compound	case	method	ZPE correction to the activation energy relative to the adsorbed state [eV]	ZPE correction to the TS energy (relative to separated reactants) [eV]	ΔZPE of adsorption prior to reaction [eV]	ΔE_ZPE of reaction, separated products minus separated reactants [eV]
hydroxylated m-HfO2(001) with 7.6 bridging OH per nm²	reaction O-AlEt2* + H2O → O-AlEt(OH)* + C2H6 (co-reactant's ligand exchange; following O-H* + AlEt3 → O-AlEt2* + C2H6; the grafted Al is bonded to two O of the surface), lateral cell size 1.06 nm²	r2SCAN+rVV10	-0.07	0.03	0.10	0.11